compound & system & theory & remark & segregation energy from substitutional solution in the NiSi bulk (negative when the solute is bound) [eV] \\
\hline
Ni substitution for Si at the (101) TB in MnP-type NiSi & substituting on the most open Si site, one antisite atom per 1.01 nm² & DFT-r2SCAN & not checked against measurements; the antisite atom relaxes over 1 Å off that site & -0.28 \\